Calculated properties

cubic La3Sn(211) surface (Pm-3m)
functional: r2SCAN+rVV10
surface energy: 1.05 J/m2

Cu2ZnSnS4 (I-4), (102) surface
functional: r2SCAN+rVV10
remark: may be polar
surface energy: 0.73 J/m2

trigonal Pt3Bi4S2 (P31m)
functional: r2SCAN+rVV10
bulk modulus: 55 GPa

monoclinic Mn2VO5 (C2/c)
functional: r2SCAN+rVV10
formation energy: -2.31 eV/atom

perite PbBiO2Cl(010) surface
functional: band alignment in G0W0 (on r2SCAN's bands)
ionisation energy by G0W0: 7.55 eV
electron affinity by G0W0 at the most stable face: 4.14 eV

Pd5TlSb3 (Cmcm)
functional: r2SCAN
density: 9.55 g/cm³
energy above competing phases: 53 meV/atom
cohesive energy: 3.72 eV/atom
states at Fermi level: 0.37 per eV per atom

cubic Co6AlGe (Fm-3m)
functional: r2SCAN
magnetic moment: 1.18 μB/atom

trigonal TaVI6 (P-31m)
functional: r2SCAN
volume: 38.9 Å³/atom

monoclinic Ag12Zn11AuIn12Se36 (Cm)
functional: r2SCAN+rVV10
magnetic moment: 0.00 μB/atom

cubic W3Re(331) surface (Fm-3m)
functional: r2SCAN
surface energy: 3.60 J/m2

monoclinic Ba24Sc23InO60 (Pm)
functional: r2SCAN
formation energy: -3.38 eV/atom

rhombohedral Sc3Ti5N8 (R-3m)
functional: r2SCAN+rVV10
volume: 10.0 Å³/atom

hexagonal HfCo3B2 (P6/mmm)
functional: r2SCAN+rVV10
share of the equilibrium shape on {0001}: 0.9 %

NbIr3 (Pm-3m), (221) surface
functional: r2SCAN
work function: 4.71 eV

UNiRu2 (P4/mmm), (112) surface
functional: PET-MAD, on structures that it relaxed and DFT didn't
remark: on (112), with the saddle 0.61 eV below the gas
barrier to splitting gaseous H2 by a learned potential, which relaxed the structures: 0.00 eV

LiAcBi (P-6m2)
functional: r2SCAN+rVV10
magnetic moment: 0.31 μB/atom

orthorhombic Sr24Ca7PtO32 (Amm2)
functional: PBE0
computed band gap: 3.78 eV

cubic GdHg2Sn (Fm-3m)
functional: r2SCAN
largest atomic moment: 7.10 μB
magnetisation: 0.00 T
size of the spin polarisation at Fermi level: 0.00 %
lead of parallel spins over the best other order: -8 meV per magnetic atom

BaHg2Bi (Fm-3m)
functional: r2SCAN+rVV10
computed band gap: 0.00 eV

cubic DyAl3 (Pm-3m)
functional: HSE06
remark: 4f levels left out
computed band gap: 0.00 eV

monoclinic ordered HgSnSb0.5P1.5 (C2)
functional: r2SCAN+rVV10
volume: 27.2 Å³/atom

tetragonal Sc5SiS4 (I4/m)
functional: r2SCAN+rVV10
magnetic moment: 0.00 μB/atom

cubic iridium triarsenide (Im-3)
functional: r2SCAN
magnetic moment: 0.00 μB/atom

orthorhombic Zr2BeSi (Amm2)
functional: r2SCAN
density: 5.34 g/cm³
energy above competing phases: 6 meV/atom
cohesive energy: 5.64 eV/atom
states at Fermi level: 0.57 per eV per atom